First-principles data

Compound; Symmetry; Case; Method; Remark; Result
C4 Mo3 Ta3; P4mm; neutral tantalum vacancy (site 1 of 3), 40-site supercell, all Δμ = 0 relative to the elemental phases; hybrid DFT (HSE06); doubtful: it includes the strain energy of another functional's geometry; ΔE_f 4.73 eV
Au1 Cu1 Hf1 Ti1; P4mm; (110) surface plane, 4.6 Å thick; DFT (LDA); doubtful: it includes the strain energy of another functional's geometry; γ_surf 2.18 J m-2
Ag1 Co5 Ti4; P4/mmm; (110) surface plane, 6.3 Å thick; DFT (r2SCAN); -; γ_surf 2.05 J m-2
Al2 Co3 Ti1; P4/mmm; -; BEEF-vdW; -; net spin moment 0.18 Bohr magnetons per atom
Ge1 Hf1 O4; Cmmm; neutral oxygen vacancy (next to 1 Ge and 2 Hf), 24-site supercell, all Δμ = 0 relative to the elemental phases; DFT (r2SCAN); -; ΔE_f 5.65 eV
Ba5 In2 Sn1; Fmmm; -; DFT (r2SCAN); -; "lattice parameter a 12.73 Å; b-axis length 12.74 Å; cell length c 17.55 Å"
Bi2 Ca1 P2 Pt7; I4/mmm; -; mBEEF; -; electronic density of states near the Fermi level (within about 0.4 eV) 0.348 states/eV per atom
Cu3 In1 Sn4 Sr2; P-4m2; zinc on the copper site (5-fold site), 1/12 substitution; hybrid DFT (HSE06); -; substitution energy -0.01 eV
Al3 Ir1 Mg2; R-3m; gold on the iridium site, 1/8 substitution; MS-B86bl; -; electronic density of states near the Fermi level (within about 0.4 eV) 0.364 states/eV per atom
In1 Mg3 Pd1; C2/m; (110) surface plane, 8.3 Å thick; DFT (LDA); doubtful; electronic density of states near the Fermi level (within about 0.2 eV) 0.348 states/eV per atom
PtGaGe; F-43m; (110) surface, 10.5 Å film; v2-sregTM; doubtful; electronic density of states near the Fermi level (within about 0.2 eV) 0.376 states/eV per atom
P2 Rh2 Sr1; I4/mmm; sulfur on the phosphorus site, 1/10 substitution; PET-OMat-S (machine-learned potential); -; substitution energy 0.17 eV
Rh3 Zn1; I4/mmm; indium on the zinc site, 1/8 substitution; hybrid DFT (HSE06); -; electronic density of states near the Fermi level (within about 0.4 eV) 0.508 states/eV per atom
Hg1 O1; P3221; gold on the mercury site, 1/12 substitution; vdW-DF-cx; doubtful; "net spin magnetic moment per cell 0.000 Bohr magnetons; maximum local spin moment 0.000 Bohr magnetons"
N2 W1; Fd-3m; niobium on the tungsten site, 1/8 substitution; DFT-PBEsol; -; substitution energy 0.37 eV
Ag1 Mn2 Pd9; P4/mmm; neutral manganese-on-silver antisite defect, 48-site supercell, all Δμ = 0 relative to the elemental phases; SevenNet-0 (machine-learned potential); -; ΔE_f -0.90 eV
Mg3HgSe4; Pmn21; Bi substituting for Hg, 1 in 4; DFT (r2SCAN); -; substitution energy 1.28 eV
Bi1 P1 Sr2 Zn1; Cmc21; (110) surface plane, 8.5 Å thick; DFT (r2SCAN); -; γ_surf 0.71 J m-2
KLiCu2Cl4; I222; (001) surface, 8.0 Å film; MACE-MPA-0+D3(BJ) (machine-learned potential); -; γ_surf 0.22 J m-2
Cr1 Pd6 Zn1; Pmmm; gold on the palladium site (next to 2 Cr, 8 Pd and 2 Zn), 1/24 substitution; BEEF-vdW; -; "electronic density of states near the Fermi level (within about 0.4 eV) 0.925 states/eV per atom; net spin magnetic moment per cell 0.000 Bohr magnetons; maximum local spin moment 2.997 Bohr magnetons"
Ge1 Ru2 Sn1; P4/mmm; neutral germanium vacancy, 32-atom host supercell; PBEsol+DMFT; -; "largest long-lived d-shell local moment in the paramagnetic state 0.067 Bohr magnetons; highest instantaneous on-site magnetic moment of the d electrons 1.445 Bohr magnetons"
Pt1 Sn1 Y1; P-62m; -; DFT-PBEsol; -; volume per atom 21.1 Å³ per atom
P1 Sb1 Sr2 Zn1; Ima2; -; hybrid DFT (HSE06); -; "crystal density 4.555 g/cc; mean nearest-neighbour (NN) spacing 2.802 Å; lattice parameter a 6.487 Å; b-axis length 12.99 Å; cell length c 6.809 Å; mean separation ⟨d⟩ between antimony and its 2 closest neighbors 2.717 Å"
double perovskite Ba2CdTeO6; -; (110) surface plane, 8.8 Å thick; hybrid DFT (HSE06); -; "mean nearest-neighbour (NN) spacing 2.116 Å; slab thickness between the outermost nuclei 8.330 Å; minimum distance between any two atoms 1.853 Å"
Mn3 Pd7; C2/m; (100) surface plane, 6.8 Å thick; DFT-PBEsol; not the ground state; electron work function 4.46 eV
Fe4PtPd2Ni3; P4mm; -; DFT-PBEsol; -; "electronic density of states near the Fermi level (within about 0.4 eV) 0.933 states/eV per atom; spin polarisation in the vicinity of the Fermi level -42.41 %; maximum local spin moment 2.818 Bohr magnetons"
Cu1 O8 P2 Sr2; C2/m; silicon on the phosphorus site, 1/4 substitution; DFT-PBEsol; not the ground state; "lattice parameter a 11.51 Å; b-axis length 5.031 Å; cell length c 6.648 Å; doped-site bond distance d_avg, averaged over the 4 nearest neighbours 1.638 Å; relative change in volume per atom 0.423 %"
tetragonal TlS; I4/mcm; (101) surface, 10.2 Å film; DFT-PBEsol; -; ionisation energy 4.84 eV
SrLaAgTe3; P21/m; -; DFT (r2SCAN); -; electron effective mass 0.44 m₀
beta-cristobalite SiO2; I-42d; rhenium on the silicon site, 1/16 substitution; HLE17; -; maximum local spin moment 0.798 Bohr magnetons
Br5 K2 Ni1; I4mm; tellurium on the bromine site (5-fold site), 1/20 substitution; DFT (r2SCAN); -; "lattice parameter a 7.561 Å; cell length c 9.272 Å; mean nearest-neighbor distance d_NN of the dopant site 2.560 Å; relative change in volume per atom 2.493 %"
Pt1 Se4 Zr1; C2/m; neutral platinum self-interstitial, 36-atom host supercell; DFT (LDA); -; calculated E_gap (HOMO-LUMO) 0.024 eV